Within r²SCAN, a tellurium-for-vanadium substitution in alpha-vanadium(V) oxide (substituted fraction x = 1/8) (remark: doubtful) is found to have a maximum local spin moment of 0.408 Bohr magnetons. KNdS2 [R-3m, #166] was studied in GGA-PBEsol, where its maximum local spin moment equals 2.908 Bohr magnetons. SrNi2TeO6 [R3, #146] was studied in TASK, where its maximum local spin moment equals 1.637 Bohr magnetons. A phosphorus-for-oxygen substitution in melilite-type Sr2MnGe2OS6 (substituted fraction x = 1/4) was studied in r²SCAN (remark: not the ground state), where its maximum local spin moment equals 4.301 Bohr magnetons. NiTl2OsO6 [Fm-3m, #225] was studied in GGA-PBEsol (remark: not the ground state), where its maximum local spin moment equals 1.619 Bohr magnetons. Within r²SCAN, the (10-10) surface of Cs2LiCrBr6 [P-3m1] (6.4 Å film) is found to have a maximum local spin moment of 3.037 Bohr magnetons. Within PBEsol+U, TiMnO4 [P2/c, #13] (remark: not the ground state) is found to have a maximum local spin moment of 2.996 Bohr magnetons. Na2UF6 [P-3, #147] was studied in GGA-PBEsol, where its maximum local spin moment equals 1.650 Bohr magnetons. The (110) facet of EuCrO4 [I4_1/amd, #141] (5.2 Å thick film) was studied in r²SCAN, where its maximum local spin moment equals 6.538 Bohr magnetons. Within vdW-DF2, a phosphorus-for-sulfur substitution (next to 2 Ac, 3 Na and 1 Y) in Na2AcYS4 [P2/m, #10] (substituted fraction x = 1/16) (remark: doubtful: differences from other cells or methods may come from unequal k-meshes, smearings or other settings) is found to have a maximum local spin moment of 0.309 Bohr magnetons. VMoF6 [R-3, #148] was studied in HISS, where its maximum local spin moment equals 2.038 Bohr magnetons. A scandium-for-copper substitution (site 2 of 2) in Cu3Nb2O8 [P-1, #2] (16.7% Sc-doped) was studied in r²SCAN (remark: not the ground state), where its maximum local spin moment equals 0.657 Bohr magnetons. A film, in (10-10) orientation, of LiTl2TiCl6 (≈12-Å-thick layer with the outermost Cl substituted by I, indices in the ordered crystal's lattice basis) was studied in HSE, where its maximum local spin moment equals 0.847 Bohr magnetons. Within HSE, Br substituting for O (4-fold site) in Ba4Ta2O9 [P63/m] (1 in 18) (remark: doubtful: differences from other cells or methods may come from unequal k-meshes, smearings or other settings) is found to have a maximum local spin moment of 0.296 Bohr magnetons. Mg3MnO4 [I4/mmm, #139] was studied in BEEF-vdW (remark: not the ground state), where its maximum local spin moment equals 4.470 Bohr magnetons. The (110) facet of Cs2CrF6 [Fm-3m, #225] (6.3 Å thick film) was studied in BLYP, where its maximum local spin moment equals 1.828 Bohr magnetons.